W/o-Hf₀.₅Zr₀.₅O₂/W stack in short circuit ((001)-oriented Pca2_1 film, (110)-oriented metal), 8-cation-plane ordered-alloy film, bcc W electrodes strained to the film's in-plane lattice, abrupt monodomain model, P referenced to cubic fluorite, top electrode's interfacial plane replaced by Ru, polarization directed away from the top interface; LDA on r²SCAN+rVV10 geometries (remark: not checked against measurements); shift of the top interface's electron barrier from the unmodified interface's 0.38 eV